Relaxed structures from a DFT study of interstitial H near the interface of Al2O3 on In-terminated InP(001)

They can include metastable forms and reference structures, such as a clean host or a free molecule. Learned potentials proposed many of the starting structures, and made any amorphous part.

A periodic cell (Al58H3In56O98P48, net moment 1 μB), relaxed in r2SCAN:
263
Lattice="11.8136 0 0 0 11.8136 0 0.3338 0.4991 31.6408" pbc="T T T"
In 0.507 0.121 0.084
In 8.984 3.042 0.141
O 7.901 10.853 0.107
In 2.725 3.28 0.188
In 11.509 6.29 0.163
In 6.073 0.047 0.423
In 8.929 9.231 0.91
In 2.947 9.06 1.002
P 4.542 4.758 1.44
P 7.402 1.79 1.706
P 10.278 4.646 1.687
P 1.538 1.719 1.827
P 7.314 7.494 1.765
P 1.38 7.372 1.858
P 10.652 10.774 1.868
P 4.547 10.643 2.023
In 8.96 0.311 3.197
In 11.798 3.199 3.185
In 5.866 3.299 3.162
In 8.848 6.097 3.249
In 3.084 6.032 3.283
In 0.06 9.093 3.313
In 2.971 0.323 3.384
In 5.974 9.008 3.363
H 4.389 4.665 3.938
P 1.476 4.622 4.718
P 7.393 4.648 4.742
P 10.351 7.591 4.715
P 7.502 10.58 4.685
P 4.533 1.761 4.752
P 10.357 1.775 4.752
P 4.414 7.632 4.794
P 1.541 10.566 4.794
In 5.998 0.223 6.181
In 11.835 0.258 6.199
In 2.992 3.197 6.203
In 8.881 3.211 6.236
In 5.931 6.138 6.211
In 11.851 6.139 6.192
In 8.919 9.096 6.205
In 2.995 9.126 6.289
P 1.521 1.713 7.684
P 7.43 1.705 7.704
P 4.46 4.666 7.692
P 10.378 4.679 7.697
P 1.504 7.613 7.699
P 7.421 7.631 7.677
P 4.508 10.601 7.706
P 10.381 10.577 7.685
In 3 0.25 9.169
In 8.914 0.233 9.174
In 5.945 3.196 9.162
In 11.858 3.189 9.162
In 2.994 6.141 9.164
In 8.906 6.168 9.159
In 5.96 9.1 9.176
In 11.845 9.099 9.168
P 4.47 1.731 10.647
P 1.501 4.69 10.641
P 7.433 4.685 10.629
P 4.487 7.598 10.641
P 1.502 10.586 10.636
P 10.396 1.706 10.651
P 10.387 7.618 10.659
P 7.439 10.569 10.652
In 5.981 0.271 12.106
In 2.981 3.218 12.096
In 8.928 3.221 12.092
In 5.98 6.149 12.144
In 2.962 9.063 12.063
In 8.904 9.084 12.127
In 11.853 0.228 12.161
In 11.854 6.144 12.158
P 4.462 10.545 13.47
P 1.495 1.784 13.591
P 7.459 1.773 13.57
P 10.392 4.646 13.639
P 4.476 4.66 13.588
P 1.512 7.643 13.628
P 7.49 7.587 13.646
P 10.344 10.556 13.626
In 3.03 0.249 14.903
In 5.985 9.174 14.966
In 8.911 0.304 15.072
In 5.937 3.18 15.074
In 2.997 6.123 15.052
In 11.762 9.031 15.126
In 11.835 3.192 15.182
In 8.946 6.078 15.178
P 4.631 1.47 16.448
P 4.607 7.588 16.44
P 1.411 10.742 16.367
P 7.276 10.768 16.468
P 7.422 4.573 16.644
P 1.559 4.701 16.595
P 10.4 1.647 16.668
P 10.487 7.449 16.746
In 2.968 9.121 17.448
In 8.813 9.122 17.545
In 3.034 2.93 17.653
In 6.315 6.433 17.964
In 0.323 0.417 18.186
In 8.831 2.987 18.177
O 1.482 7.952 18.354
In 6.029 0.344 18.457
In 0.47 6.161 18.465
O 7.287 8.11 18.602
O 1.492 2.022 18.78
O 7.76 1.397 19.146
O 4.421 3.305 19.152
H 9.592 4.065 19.296
O 2.648 10.15 19.305
O 8.595 10.243 19.362
O 3.335 5.974 19.664
Al 1.285 8.997 19.74
O 4.289 0.671 19.754
O 5.602 10.238 19.806
O 0.666 4.585 19.91
Al 7.112 9.294 19.921
Al 4.561 4.812 19.994
O 6.037 5.816 19.965
O 11.387 9.334 19.982
O 11.516 11.779 20.111
Al 1.084 2.907 20.236
Al 10.07 10.655 20.327
Al 3.947 10.835 20.321
O 11.695 6.936 20.624
Al 4.341 2.219 20.742
Al 7.922 1.408 20.958
O 11.369 2.459 21.001
O 6.21 2.165 21.124
Al 3.038 6.791 21.14
O 2.228 8.315 21.091
O 2.557 2.916 21.224
O 9.488 0.445 21.337
Al 0.397 5.483 21.397
O 7.117 8.229 21.385
Al 6.156 6.708 21.536
Al 10.926 8.33 21.493
O 4.71 4.005 21.583
O 9.532 9.542 21.608
O 8.487 3.051 21.698
Al 11.333 0.794 21.806
O 3.148 10.629 21.986
Al 10.214 3.248 22.131
Al 6.648 3.665 22.123
O 2.063 5.632 22.134
O 4.492 6.891 22.135
O 7.257 11.94 22.137
O 4.228 1.157 22.341
O 10.874 4.877 22.4
O 1.203 0.89 22.549
Al 3.02 4.057 22.588
O 6.869 5.431 22.552
O 9.821 7.378 22.627
Al 2.122 9.238 22.62
Al 8.429 8.562 22.679
O 0.301 9.05 22.671
Al 5.904 1.056 22.809
Al 8.904 11.51 23.011
Al 2.813 12.11 22.999
O 10.8 11.459 23.219
O 10.927 2.283 23.442
O 6.438 2.667 23.573
Al 10.19 6.012 23.647
O 1.564 3.707 23.762
O 2.841 8.086 23.785
O 4.101 4.724 23.874
O 8.499 9.975 23.861
Al 0.99 2.022 23.957
Al 3.773 6.543 23.975
O 7.568 7.697 24.022
Al 11.73 10.213 23.977
O 8.758 1.109 24.155
O 1.748 10.323 24.232
Al 7.158 6.013 24.25
O 8.872 5.185 24.443
O 2.743 1.207 24.546
O 6.083 0.423 24.584
O 11.669 6.346 24.591
Al 7.256 1.732 24.804
O 5.276 6.838 24.847
Al 1.131 5.087 24.868
Al 10.231 1.625 25.094
Al 2.362 8.963 25.25
Al 8.133 8.948 25.29
O 12.018 1.413 25.414
Al 4.989 4.51 25.382
O 6.723 4.747 25.418
O 2.565 5.94 25.385
O 10.956 9.554 25.411
O 6.324 9.561 25.575
O 9.407 7.581 25.753
Al 8.457 4.122 25.893
Al 11.325 7.754 25.87
O 10.154 3.307 25.973
Al 5.374 8.159 26.04
Al 3.652 1.365 26.061
O 4.576 2.928 26.132
Al 6.041 11.232 26.054
O 7.763 2.493 26.251
O 1.207 8.304 26.383
O 3.696 8.736 26.36
O 9.69 0.458 26.486
O 1.001 4.262 26.45
O 4.526 11.786 26.748
O 8.553 9.716 26.897
Al 10.23 10.511 26.884
Al 0.719 0.959 26.995
O 4.47 5.298 26.999
Al 2.588 5.068 27.14
Al 11.37 3.576 27.237
O 11.065 6.524 27.195
Al 9.3 6.636 27.235
O 6.538 7.447 27.228
O 12.034 11.158 27.237
O 2.359 1.42 27.311
O 8.617 5.039 27.432
O 6.9 12.077 27.401
Al 8.388 1.278 27.589
Al 2.569 8.066 27.746
Al 4.79 3.621 27.893
O 11.516 1.982 28.049
O 1.899 6.405 28.108
Al 5.536 6.312 28.248
Al 7.63 8.851 28.253
O 3.048 3.774 28.369
O 10.783 9.42 28.422
O 4.132 7.521 28.533
Al 5.359 12.135 28.533
O 4.864 2.05 28.628
O 6.138 4.612 28.638
Al 12.058 6.121 28.557
O 6.055 9.685 28.605
O 8.82 7.467 28.657
O 8.548 2.664 28.76
O 11.636 4.419 28.816
Al 0.39 10.35 28.77
Al 3.045 1.901 28.937
Al 7.87 4.246 28.899
O 1.98 9.505 28.855
O 9.199 12.109 29.03
O 3.659 11.929 29.344
Al 10.645 1.207 29.419
Al 5.15 8.546 29.553
Al 9.991 8.391 29.678
O 11.456 7.107 29.806
O 8.445 9.531 29.768
O 6.127 7.101 29.895
O 11.791 11.702 29.896
Al 2.999 10.484 29.978
Al 8.032 11.202 29.996
O 6.431 12.012 30.016
O 1.741 2.161 30.162
Al 0.541 3.484 30.167
O 8.143 4.84 30.591
O 10.899 2.468 30.726
O 4.155 9.353 30.709
H 4.312 3.032 30.861
O 1.254 4.739 31.181
O 10.364 8.439 31.431
O 2.098 10.812 31.445
In 6.838 6.236 31.605

A periodic cell (Al58H3In56O98P48, net moment 1 μB), relaxed in r2SCAN:
263
Lattice="11.8136 0 0 0 11.8136 0 0.3338 0.4991 31.6408" pbc="T T T"
In 0.391 0.095 0.051
In 2.621 3.233 0.07
O 7.885 10.822 0.064
In 9.056 3.067 0.209
In 11.482 6.274 0.175
In 6.084 0.035 0.399
In 8.851 9.182 0.92
In 2.916 9.106 0.989
P 7.401 1.802 1.69
P 1.465 1.7 1.778
P 10.277 4.686 1.764
P 7.193 7.528 1.841
P 4.158 4.582 1.947
P 1.317 7.455 1.863
P 10.567 10.756 1.858
P 4.523 10.686 2.016
H 3.318 3.631 2.604
In 8.93 0.324 3.217
In 11.813 3.219 3.219
In 5.968 3.296 3.238
In 8.8 6.169 3.269
In 11.826 9.151 3.336
In 2.951 0.379 3.366
In 2.892 6.185 3.438
In 5.942 9.091 3.424
P 10.325 7.631 4.749
P 4.515 1.801 4.775
P 10.338 1.795 4.763
P 1.42 4.652 4.822
P 7.395 4.704 4.802
P 1.529 10.613 4.797
P 7.464 10.647 4.75
P 4.389 7.677 4.854
In 5.949 0.273 6.236
In 11.817 0.285 6.215
In 8.892 9.137 6.232
In 2.98 3.221 6.251
In 8.873 3.228 6.268
In 5.906 6.177 6.264
In 11.783 6.17 6.26
In 2.956 9.17 6.327
P 1.498 1.737 7.713
P 7.408 1.742 7.74
P 4.442 4.696 7.734
P 1.47 7.648 7.731
P 7.402 7.669 7.711
P 4.474 10.632 7.748
P 10.365 10.609 7.709
P 10.335 4.699 7.755
In 2.974 0.28 9.206
In 8.896 0.262 9.196
In 5.932 3.229 9.2
In 11.841 3.215 9.192
In 2.967 6.177 9.188
In 8.871 6.199 9.2
In 5.935 9.131 9.205
In 11.82 9.132 9.198
P 10.381 1.728 10.675
P 4.455 1.757 10.673
P 1.486 4.715 10.663
P 7.412 4.714 10.669
P 4.47 7.623 10.664
P 10.368 7.644 10.684
P 1.481 10.612 10.666
P 7.425 10.595 10.673
In 5.969 0.295 12.123
In 2.967 3.244 12.116
In 8.918 3.245 12.112
In 2.946 9.088 12.081
In 8.888 9.111 12.148
In 11.834 0.252 12.186
In 5.959 6.178 12.173
In 11.838 6.168 12.176
P 4.453 10.564 13.482
P 1.485 1.805 13.605
P 7.453 1.792 13.583
P 4.464 4.681 13.606
P 1.502 7.662 13.642
P 10.331 10.576 13.647
P 10.385 4.665 13.655
P 7.481 7.609 13.666
In 3.021 0.268 14.909
In 5.977 9.196 14.977
In 8.906 0.33 15.089
In 5.932 3.199 15.08
In 2.986 6.144 15.063
In 11.755 9.049 15.136
In 11.83 3.211 15.194
In 8.938 6.094 15.189
P 4.636 1.48 16.443
P 4.604 7.604 16.443
P 1.407 10.756 16.372
P 7.278 10.782 16.477
P 7.419 4.585 16.649
P 1.557 4.715 16.601
P 10.403 1.665 16.68
P 10.487 7.46 16.752
In 2.966 9.135 17.446
In 8.818 9.134 17.546
In 3.041 2.943 17.641
In 6.313 6.449 17.959
In 0.325 0.425 18.192
In 8.837 3.008 18.183
O 1.49 7.955 18.354
In 6.04 0.353 18.451
In 0.464 6.172 18.464
O 7.292 8.12 18.598
O 1.508 2.025 18.767
O 7.781 1.397 19.135
O 4.435 3.304 19.139
H 9.594 4.099 19.293
O 2.654 10.152 19.308
O 8.61 10.243 19.369
O 4.299 0.667 19.737
O 3.362 5.977 19.658
Al 1.297 8.996 19.744
O 5.612 10.236 19.808
O 0.694 4.591 19.901
Al 7.122 9.299 19.922
Al 4.583 4.809 19.983
O 6.057 5.815 19.957
O 11.397 9.329 19.983
O 11.535 11.774 20.117
Al 1.1 2.909 20.222
Al 10.089 10.656 20.329
Al 3.961 10.833 20.315
O 11.714 6.936 20.625
Al 4.353 2.215 20.723
Al 7.943 1.397 20.945
O 11.38 2.459 20.966
O 6.227 2.151 21.106
Al 3.064 6.79 21.134
O 2.245 8.31 21.09
O 2.573 2.914 21.212
O 9.508 0.44 21.337
Al 0.426 5.483 21.389
O 7.137 8.225 21.378
Al 6.177 6.703 21.527
Al 10.943 8.331 21.493
O 4.731 3.995 21.569
O 9.549 9.553 21.622
O 8.503 3.045 21.679
Al 11.343 0.806 21.816
O 3.171 10.617 21.984
Al 10.232 3.247 22.101
Al 6.663 3.653 22.104
O 2.091 5.629 22.129
O 4.516 6.89 22.133
O 7.27 11.917 22.109
O 4.244 1.148 22.315
O 10.903 4.869 22.386
O 1.224 0.876 22.531
O 6.887 5.417 22.531
Al 3.042 4.049 22.575
O 9.838 7.373 22.617
Al 2.14 9.23 22.621
Al 8.444 8.554 22.674
O 0.319 9.047 22.671
Al 5.92 1.041 22.777
Al 8.914 11.484 22.997
Al 2.835 12.103 22.978
O 10.809 11.454 23.238
O 10.952 2.243 23.386
O 6.452 2.649 23.551
Al 10.222 6.007 23.63
O 1.583 3.698 23.747
O 2.862 8.075 23.785
Al 1.027 2.007 23.942
O 4.123 4.712 23.86
O 8.502 9.959 23.864
Al 3.795 6.531 23.964
O 7.576 7.676 24.007
Al 11.748 10.206 23.983
O 8.756 1.099 24.125
Al 7.197 5.987 24.224
O 1.769 10.314 24.232
O 8.901 5.156 24.389
O 6.083 0.401 24.549
O 2.765 1.212 24.517
O 11.701 6.332 24.577
Al 7.253 1.711 24.787
Al 1.162 5.072 24.861
O 5.288 6.799 24.861
Al 10.261 1.573 25.03
Al 2.387 8.957 25.25
Al 8.143 8.917 25.285
O 12.042 1.378 25.381
Al 5.018 4.523 25.371
O 6.762 4.72 25.387
O 2.602 5.914 25.391
O 10.975 9.526 25.409
O 6.328 9.528 25.569
O 9.428 7.542 25.722
Al 8.499 4.078 25.819
O 10.184 3.26 25.89
Al 11.357 7.738 25.855
Al 3.663 1.368 26.036
Al 6.021 11.202 26.01
O 4.607 2.922 26.109
Al 5.386 8.125 26.053
O 7.775 2.461 26.242
O 1.019 4.247 26.436
O 1.235 8.283 26.371
O 3.717 8.728 26.363
O 9.712 12.214 26.421
O 4.517 11.773 26.716
O 8.568 9.666 26.896
Al 10.245 10.47 26.889
Al 0.718 0.945 26.982
O 4.524 5.28 27.014
Al 2.617 5.057 27.138
Al 11.365 3.568 27.189
O 11.101 6.534 27.19
Al 9.337 6.603 27.208
O 6.578 7.415 27.217
O 12.039 11.141 27.23
O 2.362 1.419 27.279
O 8.718 4.973 27.357
O 6.888 12.04 27.35
Al 8.414 1.169 27.5
Al 2.583 8.055 27.748
Al 4.847 3.596 27.871
O 11.528 1.988 28.02
O 1.92 6.387 28.11
Al 5.601 6.264 28.247
Al 7.638 8.789 28.241
O 3.094 3.76 28.343
O 10.785 9.41 28.441
O 4.161 7.496 28.516
Al 5.354 12.112 28.504
O 4.879 2.029 28.615
O 6.274 4.528 28.571
Al 12.076 6.119 28.563
O 8.843 7.408 28.642
O 6.076 9.641 28.622
O 8.822 2.545 28.664
Al 8.03 4.119 28.793
O 11.615 4.419 28.771
O 1.966 9.504 28.844
Al 0.37 10.38 28.79
Al 3.052 1.897 28.895
O 9.164 11.983 28.944
Al 10.476 1.304 29.335
O 3.655 11.917 29.312
Al 5.159 8.502 29.569
Al 9.993 8.354 29.678
O 11.493 7.126 29.81
O 8.431 9.453 29.774
O 6.141 7.038 29.881
O 11.707 11.769 29.855
Al 2.994 10.475 29.954
Al 8.001 11.128 29.956
O 6.427 11.998 29.983
O 1.781 2.212 30.147
Al 0.498 3.467 30.112
O 8.429 4.738 30.408
O 10.887 2.463 30.717
O 4.143 9.339 30.701
H 4.401 3.277 30.873
O 1.176 4.746 31.134
O 2.059 10.828 31.397
In 7.162 6.171 31.458
O 10.258 8.335 31.457

A periodic cell (Al58H3In56O98P48, charge -1), relaxed in r2SCAN:
263
Lattice="11.8136 0 0 0 11.8136 0 0.3338 0.4991 31.6408" pbc="T T T"
In 0.494 0.088 0.062
O 7.903 10.843 0.106
In 8.99 3.061 0.159
In 2.762 3.292 0.227
In 11.502 6.305 0.181
In 6.075 0.034 0.43
In 8.928 9.23 0.944
In 2.919 9.077 0.999
P 4.566 4.765 1.483
P 7.415 1.782 1.699
P 10.26 4.675 1.708
P 1.531 1.644 1.761
P 7.3 7.493 1.762
P 1.334 7.421 1.88
P 10.639 10.785 1.883
P 4.543 10.632 2.023
In 11.775 3.142 3.11
In 5.9 3.292 3.144
In 8.962 0.322 3.227
In 3.152 6.148 3.157
In 8.845 6.156 3.297
In 2.974 0.325 3.391
H 2.878 3.277 3.412
In 5.98 9.011 3.379
In 11.81 9.11 3.378
P 2.031 4.15 4.225
P 4.599 1.731 4.737
P 7.375 4.659 4.747
P 7.513 10.577 4.7
P 10.354 1.816 4.769
P 4.411 7.627 4.807
P 10.361 7.576 4.783
P 1.545 10.572 4.81
In 0.3 5.92 5.94
In 6.028 0.213 6.188
In 11.841 0.28 6.199
In 5.938 6.148 6.235
In 8.936 9.092 6.212
In 3.1 3.13 6.285
In 8.893 3.268 6.285
In 2.958 9.105 6.338
P 1.501 1.748 7.708
P 7.425 1.729 7.715
P 4.457 4.707 7.74
P 10.4 4.769 7.673
P 1.435 7.615 7.702
P 7.41 7.657 7.697
P 4.497 10.62 7.706
P 10.377 10.608 7.695
In 11.803 3.255 9.146
In 2.986 0.266 9.175
In 8.913 0.262 9.18
In 5.952 3.222 9.186
In 2.945 6.208 9.164
In 8.909 6.171 9.152
In 5.939 9.122 9.183
In 11.857 9.127 9.168
P 1.488 4.712 10.646
P 10.392 1.735 10.664
P 4.461 1.75 10.655
P 7.422 4.717 10.659
P 4.474 7.62 10.66
P 10.376 7.648 10.661
P 1.489 10.625 10.665
P 7.432 10.591 10.658
In 5.973 0.289 12.105
In 2.966 3.241 12.093
In 8.918 3.244 12.096
In 11.84 6.17 12.149
In 2.949 9.09 12.065
In 8.897 9.102 12.126
In 11.843 0.265 12.174
In 5.961 6.171 12.157
P 4.453 10.565 13.48
P 1.488 1.814 13.611
P 7.45 1.791 13.578
P 4.459 4.677 13.601
P 10.384 4.67 13.647
P 1.5 7.663 13.635
P 10.332 10.578 13.635
P 7.481 7.609 13.659
In 3.02 0.268 14.905
In 5.975 9.192 14.969
In 8.9 0.323 15.076
In 5.926 3.196 15.072
In 2.979 6.141 15.054
In 11.749 9.049 15.123
In 11.825 3.218 15.187
In 8.935 6.095 15.178
P 4.597 7.603 16.444
P 1.4 10.757 16.372
P 4.623 1.486 16.453
P 7.267 10.784 16.477
P 7.411 4.587 16.648
P 1.548 4.72 16.608
P 10.39 1.669 16.674
P 10.478 7.464 16.752
In 2.956 9.134 17.445
In 8.803 9.134 17.544
In 3.025 2.946 17.651
In 6.303 6.446 17.963
In 0.31 0.434 18.183
In 8.821 3.006 18.179
O 1.479 7.958 18.361
In 6.024 0.358 18.451
In 0.449 6.175 18.465
O 7.282 8.117 18.608
O 1.49 2.03 18.783
O 7.756 1.408 19.149
O 4.415 3.309 19.156
H 9.577 4.08 19.308
O 2.644 10.158 19.311
O 8.591 10.249 19.369
O 3.336 5.978 19.668
Al 1.285 9.006 19.743
O 4.288 0.675 19.757
O 5.597 10.238 19.817
O 0.662 4.593 19.913
Al 7.107 9.3 19.926
Al 4.562 4.816 19.996
O 6.037 5.82 19.968
O 11.387 9.339 19.99
O 11.513 11.784 20.113
Al 1.08 2.914 20.237
Al 10.069 10.66 20.329
Al 3.946 10.839 20.323
O 11.687 6.939 20.629
Al 4.336 2.223 20.741
Al 7.919 1.411 20.957
O 11.365 2.465 21.001
O 6.207 2.168 21.127
Al 3.036 6.794 21.143
O 2.225 8.318 21.094
O 2.553 2.921 21.226
O 9.486 0.45 21.34
Al 0.392 5.487 21.399
O 7.115 8.231 21.389
Al 6.154 6.711 21.538
Al 10.924 8.334 21.497
O 4.707 4.007 21.586
O 9.53 9.547 21.613
O 8.484 3.054 21.702
Al 11.33 0.799 21.808
O 3.147 10.631 21.99
Al 10.211 3.25 22.133
Al 6.645 3.667 22.126
O 2.06 5.636 22.136
O 4.489 6.894 22.137
O 7.253 11.94 22.133
O 4.225 1.161 22.341
O 10.869 4.88 22.403
O 1.2 0.892 22.548
Al 3.016 4.06 22.588
O 6.864 5.433 22.555
O 9.819 7.381 22.631
Al 2.119 9.241 22.623
Al 8.427 8.564 22.681
O 0.3 9.051 22.676
Al 5.901 1.057 22.806
Al 8.902 11.509 23.01
Al 2.811 12.113 22.999
O 10.798 11.459 23.219
O 10.926 2.281 23.44
O 6.433 2.666 23.574
Al 10.184 6.015 23.652
O 1.56 3.708 23.762
O 2.84 8.088 23.785
O 4.098 4.725 23.875
O 8.494 9.976 23.863
Al 0.989 2.021 23.96
Al 3.77 6.544 23.981
O 7.569 7.696 24.022
Al 11.727 10.214 23.981
O 8.755 1.111 24.148
O 1.745 10.324 24.234
Al 7.15 6.015 24.255
O 8.866 5.184 24.443
O 2.739 1.209 24.545
O 6.083 0.418 24.576
O 11.665 6.344 24.593
Al 7.253 1.728 24.802
O 5.278 6.842 24.844
Al 1.127 5.086 24.87
Al 10.228 1.623 25.094
Al 8.131 8.945 25.292
Al 2.359 8.963 25.25
O 12.015 1.406 25.41
Al 4.987 4.498 25.381
O 6.72 4.744 25.416
O 2.562 5.94 25.384
O 10.951 9.55 25.41
O 6.32 9.556 25.572
O 9.407 7.575 25.754
Al 8.456 4.12 25.893
Al 11.323 7.751 25.876
O 10.154 3.309 25.967
Al 5.372 8.156 26.047
Al 6.034 11.227 26.047
Al 3.646 1.359 26.064
O 4.576 2.918 26.123
O 7.762 2.489 26.246
O 0.999 4.257 26.448
O 1.204 8.298 26.376
O 3.693 8.732 26.357
O 9.681 0.45 26.476
O 4.517 11.773 26.735
O 8.549 9.711 26.895
Al 10.226 10.507 26.886
Al 0.712 0.957 26.998
O 4.469 5.29 26.991
Al 2.586 5.062 27.143
Al 11.366 3.576 27.24
O 11.066 6.519 27.201
Al 9.3 6.632 27.24
O 6.541 7.436 27.223
O 12.03 11.152 27.232
O 2.353 1.415 27.308
O 8.617 5.035 27.432
O 6.893 12.072 27.391
Al 8.383 1.269 27.585
Al 2.567 8.059 27.741
Al 4.79 3.611 27.889
O 11.492 1.977 28.033
O 1.895 6.401 28.106
Al 5.539 6.301 28.247
Al 7.626 8.846 28.252
O 3.051 3.769 28.359
O 10.78 9.41 28.415
O 4.133 7.511 28.522
Al 5.358 12.123 28.534
O 4.861 2.035 28.61
O 6.14 4.599 28.628
Al 12.056 6.118 28.57
O 6.044 9.67 28.596
O 8.552 2.659 28.747
O 8.818 7.464 28.658
O 11.644 4.413 28.819
O 1.976 9.496 28.834
Al 0.383 10.346 28.769
Al 3.041 1.897 28.942
Al 7.873 4.238 28.903
O 9.19 12.105 29.021
O 3.662 11.914 29.336
Al 10.628 1.22 29.417
Al 5.149 8.53 29.555
Al 9.983 8.394 29.684
O 11.448 7.103 29.815
O 8.438 9.53 29.755
O 6.123 7.082 29.893
O 11.761 11.696 29.884
Al 3.001 10.464 29.959
Al 8.034 11.199 30.001
O 6.431 12.003 30.013
O 1.707 2.135 30.118
Al 0.55 3.48 30.18
O 8.138 4.834 30.59
O 10.886 2.48 30.72
O 4.148 9.335 30.705
H 4.257 2.979 30.837
O 1.273 4.73 31.19
O 10.362 8.459 31.431
O 2.067 10.773 31.4
In 6.81 6.212 31.622
